Simulation summary

low-density amorphous InGaZnO$_4$ (5.24 g/cm³), O atom (neighbours Ga at 1.87 Å (which has 4 O), In at 2.03 Å (5 O), In at 2.19 Å (5 O); 2.39 Å from the defect) at an O vacancy (charge +2; the missing O was bonded to 1 In and 2 Zn; nearest metals Zn at 2.2 Å, In at 2.4 Å, Zn at 3.0 Å, Ga at 3.1 Å and Ga at 3.2 Å) | r2SCAN with half a core hole (remark: such values missed their lab check; a learned potential made the glass) | change in oxygen K-edge X-ray absorption onset energy from that of the same atom without the defect -0.90 eV | O K-edge absorption centroid shift relative to the same atom without the defect -0.48 eV
amorphous In-Zn-O with In:Zn = 1:1, O atom (neighbours Zn at 1.96 Å (which has 4 O), In at 2.11 Å (5 O), In at 2.17 Å (4 O), In at 2.37 Å (6 O); 2.52 Å from the defect) at an O vacancy (charge +2; the missing O was bonded to 4 In; nearest metals In at 2.2 Å, In at 2.3 Å, In at 2.4 Å, In at 2.8 Å and Zn at 3.2 Å) | r2SCAN with half a core hole (remark: such values missed their lab check; a learned potential made the glass) | change in oxygen K-edge X-ray absorption onset energy from that of the same atom without the defect 0.48 eV | O K-edge absorption centroid shift relative to the same atom without the defect -0.34 eV
amorphous InGaZnO_x (In/Ga/Zn molar ratio 3/2/1), O atom (neighbours Zn at 1.95 Å (which has 5 O), In at 2.02 Å (5 O), In at 2.34 Å (6 O); 1.89 Å from the defect) at an O vacancy (charge +2; the missing O was bonded to 3 In and 1 Ga; nearest metals In at 2.1 Å, In at 2.5 Å, In at 2.5 Å, Ga at 2.8 Å and Ga at 3.7 Å) | LAK with a full core hole on r2SCAN geometries (remark: such values missed their lab check; a learned potential made the glass) | change in oxygen K-edge X-ray absorption onset energy from that of the same atom without the defect -1.76 eV | O K-edge absorption centroid shift relative to the same atom without the defect -0.52 eV
amorphous In-Ga-O with In:Ga = 2:1, O atom (neighbours In at 2.03 Å (which has 4 O), In at 2.04 Å (4 O), In at 2.12 Å (6 O); 1.82 Å from the defect) at an O vacancy (charge +2; the missing O was bonded to 3 In and 1 Ga; nearest metals In at 2.3 Å, Ga at 2.4 Å, In at 2.5 Å, In at 3.2 Å and Ga at 3.5 Å) | LAK with a full core hole on r2SCAN geometries (remark: such values missed their lab check; a learned potential made the glass) | change in oxygen K-edge X-ray absorption onset energy from that of the same atom without the defect 0.27 eV | O K-edge absorption centroid shift relative to the same atom without the defect -0.14 eV
amorphous InGaZnO_x (In/Ga/Zn molar ratio 1/4/1), O atom (of those within 4 Å) whose 1s level changes most at an O vacancy (charge 0) | LAK with a full core hole on r2SCAN geometries (remark: such values missed their lab check; a learned potential made the glass; some sites may ionize in a larger cell; some sites include a lasting rearrangement of the glass) | edge-onset shift of the O K-edge X-ray absorption, same atom with versus without the defect, mean over 8 sites bonded to 3 Ga -0.17 eV | mean shift of the O K-edge absorption onset for the 8 sites coordinated by 1 In and 2 Ga, relative to the same atom in the defect-free structure -0.19 eV | O K-edge XAS onset shift versus the same atom in the defect-free cell, averaged over 3 sites with 1 In, 1 Ga and 1 Zn neighbours -0.24 eV | mean O K-edge XAS centroid shift over 32 sites, relative to the same atom in the defect-free structure -0.05 eV | defect-induced shift of the O K-edge XAS centroid for the same atom (lowest of 32 sites) -0.62 eV | O K-edge absorption centroid shift relative to the same atom without the defect, maximum over 32 sites 0.36 eV
amorphous In-Zn-O with In:Zn = 2:1, O atom (neighbours Zn at 1.92 Å (which has 3 O), In at 2.06 Å (6 O), In at 2.09 Å (4 O); 2.63 Å from the defect) at an O vacancy (charge +2; the missing O was bonded to 3 In; nearest metals In at 2.4 Å, In at 2.5 Å, Zn at 2.8 Å, In at 3.2 Å and In at 3.4 Å) | r2SCAN with a full core hole (remark: such values missed their lab check; a learned potential made the glass) | change in oxygen K-edge X-ray absorption onset energy from that of the same atom without the defect 0.01 eV | O K-edge absorption centroid shift relative to the same atom without the defect -0.23 eV
amorphous Ga-Zn oxide (Ga:Zn = 1:5), O atom (neighbours Zn at 1.84 Å (which has 3 O), Zn at 1.89 Å (4 O), Zn at 1.94 Å (4 O); 2.89 Å from the defect) at an O vacancy (charge 0; the missing O was bonded to 1 Ga and 2 Zn; nearest metals Ga at 1.6 Å, Zn at 1.7 Å, Zn at 2.4 Å, Zn at 2.8 Å and Zn at 2.8 Å) | LAK with a full core hole on r2SCAN geometries (remark: such values missed their lab check; a learned potential made the glass) | change in oxygen K-edge X-ray absorption onset energy from that of the same atom without the defect -0.38 eV | O K-edge absorption centroid shift relative to the same atom without the defect 0.02 eV
amorphous InGaZnO_x (In/Ga/Zn molar ratio 3/1/1), O atom (neighbours Zn at 1.91 Å (which has 4 O), Zn at 1.97 Å (3 O), In at 2.04 Å (4 O); 2.39 Å from the defect) at an O vacancy (charge 0; the missing O was bonded to 2 In and 2 Zn; nearest metals Zn at 1.6 Å, Zn at 1.8 Å, In at 1.8 Å, In at 2.5 Å and Zn at 3.7 Å) | r2SCAN with a full core hole (remark: such values missed their lab check; a learned potential made the glass) | change in oxygen K-edge X-ray absorption onset energy from that of the same atom without the defect -0.31 eV | O K-edge absorption centroid shift relative to the same atom without the defect 0.09 eV
amorphous InGaZnO_x (In/Ga/Zn molar ratio 2/1/3), O atom (of a hydroxyl; neighbours Zn at 2.05 Å (which has 4 O), In at 2.20 Å (6 O), In at 2.50 Å (6 O); H at 0.970 Å; 0.97 Å from the defect) at interstitial H (charge +1; as a hydroxyl; nearest metals Zn at 2.4 Å, In at 2.5 Å, Zn at 2.7 Å, In at 2.7 Å and Ga at 3.0 Å) | LAK with a full core hole on r2SCAN geometries (remark: such values missed their lab check; a learned potential made the glass; includes a lasting rearrangement of the glass) | change in oxygen K-edge X-ray absorption onset energy from that of the same atom without the defect 1.61 eV | O K-edge absorption centroid shift relative to the same atom without the defect 0.61 eV
amorphous InGaZnO_x (In/Ga/Zn molar ratio 1/1/2), O atom (neighbours Zn at 1.86 Å (which has 3 O), Ga at 1.87 Å (4 O), Ga at 1.89 Å (4 O); 3.33 Å from the defect) at an O vacancy (charge +2; the missing O was bonded to 2 In and 1 Ga; nearest metals In at 2.3 Å, In at 2.3 Å, Ga at 3.2 Å, Ga at 3.3 Å and Ga at 3.3 Å) | r2SCAN with a full core hole (remark: such values missed their lab check; a learned potential made the glass; includes a lasting rearrangement of the glass) | change in oxygen K-edge X-ray absorption onset energy from that of the same atom without the defect -0.09 eV | O K-edge absorption centroid shift relative to the same atom without the defect 0.01 eV
amorphous InGaZnO_x (In/Ga/Zn molar ratio 1/2/1), O atom (neighbours Ga at 1.83 Å (which has 4 O), Ga at 1.85 Å (5 O), Zn at 1.97 Å (4 O), Ga at 2.31 Å (4 O); 3.03 Å from the defect) at an O vacancy (charge 0; the missing O was bonded to 1 In and 2 Ga; nearest metals Ga at 1.5 Å, Ga at 1.6 Å, In at 2.3 Å, Zn at 2.9 Å and Zn at 2.9 Å) | LAK with a full core hole on r2SCAN geometries (remark: such values missed their lab check; a learned potential made the glass) | change in oxygen K-edge X-ray absorption onset energy from that of the same atom without the defect -0.33 eV | O K-edge absorption centroid shift relative to the same atom without the defect 0.09 eV
amorphous Ga-Zn-O with Ga:Zn = 1:1, O atom (neighbours Ga at 1.87 Å (which has 4 O), Ga at 1.93 Å (3 O), Zn at 2.10 Å (4 O); 2.94 Å from the defect) at an O vacancy (charge 0; the missing O was bonded to 2 Ga and 1 Zn; nearest metals Ga at 1.2 Å, Ga at 1.6 Å, Zn at 2.1 Å, Zn at 2.8 Å and Ga at 3.2 Å) | r2SCAN with half a core hole (remark: such values missed their lab check; a learned potential made the glass) | change in oxygen K-edge X-ray absorption onset energy from that of the same atom without the defect -0.54 eV | O K-edge absorption centroid shift relative to the same atom without the defect -0.01 eV